Calculated properties

(11-20) Cu3NiCo surface (R3m, No. 160), film thickness 7.4 Å
functional: AM05
total magnetic moment per atom: 0.4 Bohr magnetons per atom

Cu2Pd4AlMg9 (P1, No. 1), small pair separation
functional: PBEsol
density of states within about 0.4 eV of the Fermi energy: 0.336 states/eV per atom

Hf5Te8 (C2/m, No. 12)
functional: N12-SX
density of states within about 0.4 eV of the Fermi energy: 0.349 states/eV per atom

Ni6CoHf2, thin (001)-oriented layer, ca. 12 Å thick, in the ordered crystal's own setting, outermost Ni sites occupied by Pd
functional: r2SCAN
remark: doubtful
work function φ: 4.8 eV

Cu4AgTi (F-43m, No. 216), v_{Cu}^{×} center, supercell size: 24 atoms, reference: pure elements
functional: MACE-MPA-0 (machine-learned potential)
E_f: 0.9 eV

LiCa2RuO6 (P21/c), neutral Ru-on-Li antisite, 40-atom cell, from the pure elements
functional: BLYP
remark: doubtful: it includes the strain energy of another functional's geometry
E_f: 0.1 eV

AgRh4La2As3 (C222, No. 21), Pd_{Rh} center (site 2 of 3), sublattice concentration 1/12
functional: PBEsol
density of states within about 0.4 eV of the Fermi energy: 0.584 states/eV per atom

Zr3CN2 (P-6m2, No. 187), O_{C} center, sublattice concentration 1/6
functional: r2SCAN
density of states within about 0.4 eV of the Fermi energy: 0.261 states/eV per atom

Cr2HfVN4 (R3m), (11-20) surface, 7.6 Å film
functional: r2SCAN
remark: doubtful
total magnetic moment per atom: 0.8 Bohr magnetons per atom

(100) Zn5Ir2La5 surface (C2/m, No. 12), film thickness 5.7 Å
functional: HSE12s
density of states within about 0.2 eV of the Fermi energy: 0.602 states/eV per atom

GaCuBe2S4 (I-42m, No. 121), Sn_{Ga} center, sublattice concentration 1/4
functional: PBEsol
calculated largest eigenvalue gap in the neighborhood of the Fermi level: 0.771 eV
calculated E_gap (HOMO-LUMO): 0.000 eV

ordered Ge0.8Si0.2 (I41/amd, No. 141)
functional: r2SCAN
ΔEf: 0.0 eV atom⁻¹